Calculated properties

With transition-state theory on r2SCAN+rVV10 (no better than guessing on published processes), we obtain for the initial uptake of tricarbonyl(trimethylenemethane)ruthenium after the inhibitor aniline (100 Pa; a full layer wherever it stays) on bare Ru(0001) vs. a-Al2O3 (7.2 OH/nm²) (at 10 Pa precursor) (remark: this method missed its lab check on sticking probabilities; first steps on ideal surfaces, not a film's selectivity; one patch of a glass that a learned potential made; the limits are for a further step that takes 1 s or no time; the slab has a lower form; this approach missed its lab check on selectivity; uptake on Ru(0001) may be too high) a lower limit of log10 of the uptake-rate ratio Ru(0001)/Al2O3 at 150 °C of 8.6 and an upper limit of the common logarithm of the uptake rate on Ru(0001) divided by that on Al2O3, 150 °C of 10.9.